First-principles data

half-Heusler ErAuSn(1 1 0) slab (F-43m), terminated by ErAuSn over ErAuSn by r2SCAN => surface relaxation Δz of the outer Er atoms (relative to the slab center, outward positive) -0.05 Å, surface relaxation Δz of the outer Au atoms (relative to the slab center, outward positive) -0.09 Å, surface relaxation Δz of the outer Sn atoms (relative to the slab center, outward positive) 0.22 Å
UPt4Au intermetallic (F-43m), (1 1 0) slab, terminated by a half-occupied layer of Pt over UPt2Au by r2SCAN => work function Φ 4.58 eV
Ga3O3(PO4) (R3m), substitutional Mg impurity at the Ga site (Mg(Ga)), growth conditions most conducive to defect formation by r2SCAN with HSE06 band edges (remark: further charges may be stable) => formation energy (EF = Eg/2) 0.99 eV
scandium zirconium nitride (ScZr5N4) (C2/m), (2 0 -1) slab, terminated by Zr over Zr and 2 N by r2SCAN => work function Φ 3.39 eV
B3 BeTe by r2SCAN => V/N 22.6 Å³ per atom
wurtzite-derived CdGeN2, substitutional Fe impurity at the Ge site (Fe(Ge)) by r2SCAN with HSE06 band edges (remark: further charges may be stable) => unpaired electron count at charge +2 2, unpaired electron count at charge 0 4, unpaired electron count at charge -1 5
MnSn intermetallic (P6/mmm), (0001) slab, terminated by 2 Sn over Mn3Sn by r2SCAN => work function Φ 4.65 eV
Gd3Bi0.5Sb0.5O3 (C2/m), random-alloy phase by r2SCAN => V/N 19.5 Å³ per atom
anatase TiO2 (I4_1/amd), substitutional Ce impurity at the Ti site (Ce(Ti)) by HSE06 => trap level Et − Ev (0/+1) 0.78 eV, trap depth Ec − Et (0/+1) 2.89 eV
anorpiment (As2S3), antisite S on the As sublattice (S(As)), Wyckoff site 2i, x = 0.19, y = 0.83, z = 0.16 by DD-RSH-CAM (remark: further charges may be stable) => trap level Et − Ev (-1/+1) 1.34 eV, trap depth Ec − Et (-1/+1) 1.70 eV
Mg4TeSe3 (R3m), neutral missing Mg atom (v(Mg)), under Mg-rich growth conditions, 3a site at x = 0, y = 0, z = 0 by r2SCAN+rVV10 => formation energy of the unrelaxed defect 4.35 eV, change in total magnetic moment 2 μ_B
TbTaO4 (C2/c), Ti on Ta's site by HSE06 (remark: further charges may be stable; 4f levels left out) => trap level Et − Ev (+1/+2) 0.60 eV, trap depth Ec − Et (+1/+2) 5.11 eV, trap level Et − Ev (-1/+1) 1.01 eV, trap depth Ec − Et (-1/+1) 4.70 eV, trap level Et − Ev (-2/-1) 4.92 eV, trap depth Ec − Et (-2/-1) 0.78 eV